Simulation summary

With r²SCAN+rVV10, we obtain for polar orthorhombic (Pca21) Hf0.5Zr0.5O2 with Y on 6.25% of the cation sites and compensating vacancies on 1.56% of the O sites (stress-free, one quasi-random Hf15Zr15Y2O63 cell, single domain, axis 1 the long one and 3 along the polarization as counted from fluorite) a clamped-ion piezoelectric constant e33 of 0.59 C/m², an internal-strain part of the piezoelectric constant e33 of -2.02 C/m² and a clamped-ion elastic constant C33 of 429 GPa.
With r²SCAN+rVV10, we obtain for wurtzite AlN with Zr on 18.8% of the cation sites and compensating vacancies on 6.25% of the cation sites (stress-free, one quasi-random Al36Zr9N48 cell, single domain) a clamped-ion piezoelectric constant e33 of -0.41 C/m², an internal-strain part of the piezoelectric constant e33 of 2.33 C/m² and a clamped-ion elastic constant C33 of 407 GPa.
Calculations on gadolinium-doped wurtzite AlN (33.3% of cation sites) ((0001) film, ε_xx = ε_yy = -2%, single SQS cell (Al₃₂Gd₁₆N₄₈), single ferroelectric domain) with r²SCAN+rVV10 yield a clamped-ion piezoelectric constant e33 of -0.70 C/m², an internal-strain part of the piezoelectric constant e33 of 2.01 C/m² and a clamped-ion elastic constant C33 of 377 GPa.
With r²SCAN+rVV10, we obtain for polar orthorhombic (Pca21) HfO2 with Cd on 3.12% of the cation sites and compensating vacancies on 1.56% of the O sites (stress-free, one quasi-random Hf31CdO63 cell, single domain, axis 1 the long one and 3 along the polarization as counted from fluorite) a clamped-ion piezoelectric constant e33 of 0.59 C/m², an internal-strain part of the piezoelectric constant e33 of -1.85 C/m² and a clamped-ion elastic constant C33 of 443 GPa.
With r²SCAN+rVV10, we obtain for yttrium-doped wurtzite AlN (8.33% of cation sites) ((0001) film, ε_xx = ε_yy = +2%, single SQS cell (Al₄₄Y₄N₄₈), single ferroelectric domain) a clamped-ion piezoelectric constant e33 of -0.35 C/m², an internal-strain part of the piezoelectric constant e33 of 2.45 C/m² and a clamped-ion elastic constant C33 of 404 GPa.
Calculations on (Zn, Zr)-codoped w-AlN with Zn on 8.33% and Zr on 8.33% of cation sites ((0001) film, ε_xx = ε_yy = -1%, single SQS cell (Al₄₀Zn₄Zr₄N₄₈), single ferroelectric domain) with r²SCAN+rVV10 yield a clamped-ion piezoelectric constant e33 of -0.59 C/m², an internal-strain part of the piezoelectric constant e33 of 2.15 C/m² and a clamped-ion elastic constant C33 of 457 GPa.
Calculations on strontium-doped HfO₂ in the polar Pca2_1 phase, Sr on 6.25% of cation sites with compensating V_O on 3.12% of O sites (at zero stress, single quasirandom Hf₃₀Sr₂O₆₂ supercell without domain walls, tensor axes: 1 long axis, 3 along P (P = 0 in fluorite)) with r²SCAN+rVV10 yield a clamped-ion piezoelectric constant e33 of 0.53 C/m², an internal-strain part of the piezoelectric constant e33 of -1.92 C/m² and a clamped-ion elastic constant C33 of 426 GPa.
Calculations on gadolinium-doped HfO₂ in the polar Pca2_1 phase, Gd on 6.25% of cation sites with compensating V_O on 1.56% of O sites (one Hf₃₀Gd₂O₆₃ quasi-random supercell as a single-domain (111) film, equibiaxial strain of -3%, Voigt axes set with 1 on the long axis and 3 on the polarization vector counted from the fluorite structure) with r²SCAN+rVV10 yield a clamped-ion piezoelectric constant e33 of 0.59 C/m², an internal-strain part of the piezoelectric constant e33 of -2.66 C/m² and a clamped-ion elastic constant C33 of 481 GPa.
Calculations on ZrO₂ (Pca2₁) doped with Ti at 6.25% of the cation sublattice (one Zr₃₀Ti₂O₆₄ quasi-random supercell as a single-domain (111) film, equibiaxial strain of 0%, Voigt axes set with 1 on the long axis and 3 on the polarization vector counted from the fluorite structure) with r²SCAN+rVV10 yield a clamped-ion piezoelectric constant e33 of 0.67 C/m², an internal-strain part of the piezoelectric constant e33 of -2.84 C/m² and a clamped-ion elastic constant C33 of 427 GPa.
With r²SCAN+rVV10, we obtain for ZrO₂ (Pca2₁) doped with Te at 12.5% of the cation sublattice (at zero stress, single quasirandom Zr₂₈Te₄O₆₄ supercell without domain walls, tensor axes: 1 long axis, 3 along P (P = 0 in fluorite)) a clamped-ion piezoelectric constant e33 of 0.64 C/m², an internal-strain part of the piezoelectric constant e33 of -1.50 C/m² and a clamped-ion elastic constant C33 of 400 GPa.
Calculations on polar orthorhombic (Pca21) HfO2 with Sc on 3.12% of the cation sites and H on 1.56% of the anion sites (stress-free, one quasi-random Hf31ScO63H cell, single domain, axis 1 the long one and 3 along the polarization as counted from fluorite) with r²SCAN+rVV10 yield a clamped-ion piezoelectric constant e33 of 0.61 C/m², an internal-strain part of the piezoelectric constant e33 of -1.93 C/m² and a clamped-ion elastic constant C33 of 450 GPa.
Calculations on strontium-doped ZrO₂ in the polar Pca2_1 phase, Sr on 3.12% of cation sites with compensating V_O on 1.56% of O sites (one Zr₃₁SrO₆₃ quasi-random supercell as a single-domain (111) film, equibiaxial strain of -2%, Voigt axes set with 1 on the long axis and 3 on the polarization vector counted from the fluorite structure) with r²SCAN+rVV10 yield a clamped-ion piezoelectric constant e33 of 0.61 C/m², an internal-strain part of the piezoelectric constant e33 of -2.91 C/m² and a clamped-ion elastic constant C33 of 429 GPa.
Calculations on gallium-doped wurtzite Al₀.₆₇Sc₀.₃₃N (8.33% of cation sites) ((0001) film, ε_xx = ε_yy = +1%, single SQS cell (Al₂₈Sc₁₆Ga₄N₄₈), single ferroelectric domain) with r²SCAN+rVV10 yield a clamped-ion piezoelectric constant e33 of -0.48 C/m², an internal-strain part of the piezoelectric constant e33 of 3.32 C/m² and a clamped-ion elastic constant C33 of 350 GPa.
Calculations on V- and N-doped o-ZrO₂ (Pca2₁), V on 12.5% of cation sites and N on 6.25% of anion sites (at zero stress, single quasirandom Zr₂₈V₄O₆₀N₄ supercell without domain walls, tensor axes: 1 long axis, 3 along P (P = 0 in fluorite)) with r²SCAN+rVV10 (remark: the polar phase is strongly distorted; a more distorted form of the stress-free polar phase is lower) yield a clamped-ion piezoelectric constant e33 of 0.52 C/m², an internal-strain part of the piezoelectric constant e33 of -2.18 C/m² and a clamped-ion elastic constant C33 of 435 GPa.
With r²SCAN+rVV10, we obtain for the polar o-phase of HfO₂ (Pca2₁) (monodomain (011) film at a biaxial strain of +3%, Voigt axes set with 1 on the long axis and 3 on the polarization vector counted from the fluorite structure) a clamped-ion piezoelectric constant e33 of 0.59 C/m², an internal-strain part of the piezoelectric constant e33 of -2.73 C/m² and a clamped-ion elastic constant C33 of 425 GPa.
Calculations on wurtzite GaN doped with Zr (18.8% of cation sites), charge-compensated by cation vacancies (6.25% of cation sites) (stress-free, Ga₃₆Zr₉N₄₈ SQS supercell, one configuration, monodomain) with r²SCAN+rVV10 yield a clamped-ion piezoelectric constant e33 of -0.81 C/m², an internal-strain part of the piezoelectric constant e33 of 1.45 C/m² and a clamped-ion elastic constant C33 of 403 GPa.
Calculations on polar orthorhombic (Pca21) ZrO2 with Ca on 3.12% of the cation sites and compensating vacancies on 1.56% of the O sites ((001) film at -2% biaxial strain, one quasi-random Zr31CaO63 cell, single domain, axis 1 the long one and 3 along the polarization as counted from fluorite) with r²SCAN+rVV10 (remark: functionals disagree widely) yield a clamped-ion piezoelectric constant e33 of 0.65 C/m² and an internal-strain part of the piezoelectric constant e33 of -1.53 C/m².
Calculations on magnesium-doped wurtzite BeO (41.7% of cation sites) (stress-free, Be₂₈Mg₂₀O₄₈ SQS supercell, one configuration, monodomain) with r²SCAN+rVV10 yield a clamped-ion piezoelectric constant e33 of -0.29 C/m², an internal-strain part of the piezoelectric constant e33 of 2.30 C/m² and a clamped-ion elastic constant C33 of 369 GPa.
With r²SCAN+rVV10, we obtain for wurtzite GaN with Sc on 16.7% of the cation sites ((0001) film at +3% biaxial strain, one quasi-random Ga40Sc8N48 cell, single domain) a clamped-ion piezoelectric constant e33 of -0.74 C/m², an internal-strain part of the piezoelectric constant e33 of 2.65 C/m² and a clamped-ion elastic constant C33 of 369 GPa.
Calculations on Y,Sc-codoped polar orthorhombic (Pca2_1) ZrO₂ with Y on 3.12% and Sc on 3.12% of the cation sites and compensating vacancies on 1.56% of the O sites (at zero stress, single quasirandom Zr₃₀YScO₆₃ supercell without domain walls, tensor axes: 1 long axis, 3 along P (P = 0 in fluorite)) with r²SCAN+rVV10 yield a clamped-ion piezoelectric constant e33 of 0.62 C/m², an internal-strain part of the piezoelectric constant e33 of -2.07 C/m² and a clamped-ion elastic constant C33 of 418 GPa.
Calculations on wurtzite Al₀.₇₅Sc₀.₂₅N doped with Zr (6.25% of cation sites), charge-compensated by cation vacancies (2.08% of cation sites) (stress-free, Al₃₂Sc₁₂Zr₃N₄₈ SQS supercell, one configuration, monodomain) with r²SCAN+rVV10 yield a clamped-ion piezoelectric constant e33 of -0.43 C/m², an internal-strain part of the piezoelectric constant e33 of 3.12 C/m² and a clamped-ion elastic constant C33 of 375 GPa.
With r²SCAN+rVV10, we obtain for iron-doped wurtzite AlN (4.17% of cation sites) (stress-free, Al₄₆Fe₂N₄₈ SQS supercell, one configuration, monodomain) a clamped-ion piezoelectric constant e33 of -0.48 C/m², an internal-strain part of the piezoelectric constant e33 of 1.95 C/m² and a clamped-ion elastic constant C33 of 468 GPa.
With r²SCAN+rVV10, we obtain for wurtzite Al₀.₇₅Sc₀.₂₅N with 6.25% Mg on the cation sublattice compensated by V_N on 2.08% of N sites (stress-free, Al₃₃Sc₁₂Mg₃N₄₇ SQS supercell, one configuration, monodomain) a clamped-ion piezoelectric constant e33 of -0.41 C/m², an internal-strain part of the piezoelectric constant e33 of 2.84 C/m² and a clamped-ion elastic constant C33 of 367 GPa.
Calculations on (Ca, Si)-codoped w-AlN with Ca on 4.17% and Si on 4.17% of cation sites (stress-free, Al₄₄Ca₂Si₂N₄₈ SQS supercell, one configuration, monodomain) with r²SCAN+rVV10 yield a clamped-ion piezoelectric constant e33 of -0.44 C/m², an internal-strain part of the piezoelectric constant e33 of 1.92 C/m² and a clamped-ion elastic constant C33 of 462 GPa.
With r²SCAN+rVV10, we obtain for lanthanum-doped Hf₀.₅Zr₀.₅O₂ in the polar Pca2_1 phase, La on 6.25% of cation sites with compensating V_O on 1.56% of O sites (one Hf₁₅Zr₁₅La₂O₆₃ quasi-random supercell as a single-domain (001) film, equibiaxial strain of +1%, Voigt axes set with 1 on the long axis and 3 on the polarization vector counted from the fluorite structure) a clamped-ion piezoelectric constant e33 of 0.58 C/m², an internal-strain part of the piezoelectric constant e33 of -2.39 C/m² and a clamped-ion elastic constant C33 of 413 GPa.
Calculations on beryllium-doped wurtzite ZnO (25% of cation sites) ((0001) film, ε_xx = ε_yy = +1%, single SQS cell (Zn₃₆Be₁₂O₄₈), single ferroelectric domain) with r²SCAN+rVV10 yield a clamped-ion piezoelectric constant e33 of -0.61 C/m², an internal-strain part of the piezoelectric constant e33 of 1.95 C/m² and a clamped-ion elastic constant C33 of 337 GPa.
With r²SCAN+rVV10, we obtain for wurtzite Ga0.75Sc0.25N with Lu on 16.7% of the cation sites (stress-free, one quasi-random Ga28Sc12Lu8N48 cell, single domain) a clamped-ion piezoelectric constant e33 of -0.79 C/m², an internal-strain part of the piezoelectric constant e33 of 3.09 C/m² and a clamped-ion elastic constant C33 of 333 GPa.
Calculations on (Mg, Hf)-codoped w-GaN with Mg on 8.33% and Hf on 8.33% of cation sites ((0001) film, ε_xx = ε_yy = 0%, single SQS cell (Ga₄₀Mg₄Hf₄N₄₈), single ferroelectric domain) with r²SCAN+rVV10 yield a clamped-ion piezoelectric constant e33 of -0.83 C/m², an internal-strain part of the piezoelectric constant e33 of 2.08 C/m² and a clamped-ion elastic constant C33 of 423 GPa.
Calculations on Sn-doped polar orthorhombic (Pca2_1) HfO₂ with Sn on 6.25% of the cation sites and uncompensated vacancies on 3.12% of the O sites (at zero stress, single quasirandom Hf₃₀Sn₂O₆₂ supercell without domain walls, tensor axes: 1 long axis, 3 along P (P = 0 in fluorite)) with r²SCAN+rVV10 yield a clamped-ion piezoelectric constant e33 of 0.65 C/m², an internal-strain part of the piezoelectric constant e33 of -1.93 C/m² and a clamped-ion elastic constant C33 of 431 GPa.
With r²SCAN+rVV10, we obtain for scandium-doped HfO₂ in the polar Pca2_1 phase, Sc on 6.25% of cation sites with compensating V_O on 1.56% of O sites (one Hf₃₀Sc₂O₆₃ quasi-random supercell as a single-domain (111) film, equibiaxial strain of 0%, Voigt axes set with 1 on the long axis and 3 on the polarization vector counted from the fluorite structure) a clamped-ion piezoelectric constant e33 of 0.59 C/m², an internal-strain part of the piezoelectric constant e33 of -1.77 C/m² and a clamped-ion elastic constant C33 of 448 GPa.
With r²SCAN+rVV10, we obtain for scandium-doped wurtzite AlN (8.33% of cation sites) ((0001) film, ε_xx = ε_yy = +2%, single SQS cell (Al₄₄Sc₄N₄₈), single ferroelectric domain) a clamped-ion piezoelectric constant e33 of -0.35 C/m², an internal-strain part of the piezoelectric constant e33 of 2.57 C/m² and a clamped-ion elastic constant C33 of 406 GPa.
Calculations on wurtzite ZnO with Na on 16.7% of the cation sites and Al on 16.7% of the cation sites (stress-free, one quasi-random Zn32Na8Al8O48 cell, single domain) with r²SCAN+rVV10 yield a clamped-ion piezoelectric constant e33 of -0.46 C/m², an internal-strain part of the piezoelectric constant e33 of 1.67 C/m² and a clamped-ion elastic constant C33 of 297 GPa.